First-principles data

Q: What does PBEsol give for the (1 1 0) surface plane of tetragonal ZrSc4 (space group I4/m) (15.2 Å thick layer)?
A: The DOS near EF (about ±0.2 eV) is 1.445 states/eV per atom.

Q: What does EAM (force field) give for monoclinic Al5Ag3 (space group Cm)?
A: The lowest zone-centre optic mode frequency (negative when imaginary) is 60.51 cm^-1.

Task: estimate the HSE06 result for tetragonal Sn4Ir4In2Ba (space group I-42m).
Answer: calculated E_gap 0.42 eV

Q: What does PBEsol give for the (0 0 1) surface plane of tetragonal Pd4BaGe4 (space group I4/m) (4.8 Å thick layer)?
A: The WF is 4.68 eV.

Task: estimate the r2SCAN+D3(BJ)-ATM result for a neutral Se-on-Te antisite (site 2 of 2) in Pt5S5Se3Te2 (space group P3m1) (45-atom cell, from the pure elements).
Answer: formation enthalpy -0.29 eV

Task: estimate the PBEsol result for a (001) film of Co7Nb2 (t ≈ 12 Å, outermost Co atoms replaced with Cu).
Answer: WF 5.06 eV

Q: What does BEEF-vdW give for a Zr atom occupying a Ru lattice site (ZrRu) in hexagonal Ru2B3 (space group P63/mmc) (1 of 16 replaced)?
A: The ΔE_sub is 1.02 eV.

Task: estimate the rev-vdW-DF2 result for Se substituting for I (site 2 of 3) in La6Ge3I5 (space group P-1) (1 in 10) (remark: doubtful: it includes the strain energy of another functional's geometry).
Answer: ΔE_sub 0.52 eV

Task: estimate the HSE06+D3(BJ) result for HfTaS2Se2 (space group C2/m) (remark: doubtful: it includes the strain energy of another functional's geometry).
Answer: enthalpy of formation -1.32 eV per atom

Q: What does mBEEF give for a neutral Ta-on-La antisite (TaLa) in monoclinic TaLaSr2O6 (space group P21/c) (cell size N_atoms = 40) (remark: doubtful: the moment doesn't fit the electron count, so bands are partly filled on this k-mesh)?
A: The total spin magnetic moment of the cell is 0.884 Bohr magnetons and the maximum local spin moment is 0.552 Bohr magnetons.

Q: What does optB88-vdW give for a neutral vacant As site (VAs) (site 3 of 3) in tetragonal AlGa6As5Sb2 (space group I-4m2) (vs. pure elements, 28 atoms/cell) (remark: doubtful: it includes the strain energy of another functional's geometry)?
A: The formation enthalpy is 2.43 eV.

Task: estimate the rVV10 result for a neutral vacant S site (Va(S)) (site 1 of 4) in trigonal VW3S4Se4 (space group P3m1) (vs. pure elements, 36 atoms/cell).
Answer: formation enthalpy 3.40 eV

Q: What does HSE06 give for the (11-20) surface plane of rhombohedral Ga4CuNi2Y (space group R-3m) (10.1 Å thick layer)?
A: The DOS near EF (about ±0.2 eV) is 0.324 states/eV per atom.

Q: What does HSE06 give for a Ru atom occupying a Cu lattice site (RuCu) in cubic copper(I) tetracyanoborate (space group P-43m) (1 of 4 replaced)?
A: The ΔE_sub is 1.91 eV.

Q: What does r2SCAN+D4 give for a neutral vacant N site (VN) (site 4 of 4) in monoclinic Al3GaN4 (space group Cc) (vs. pure elements, 32 atoms/cell)?
A: The formation enthalpy is 5.68 eV.

Q: What does PBEsol give for a (110) film of AgAuSc (t ≈ 7 Å, outermost Ag atoms replaced with Cu)?
A: The mean nearest-neighbor separation is 2.755 angstrom, the height difference Δz between the highest and lowest atoms is 4.998 angstrom and the substituent–host NN distance in the slab is 2.634 angstrom.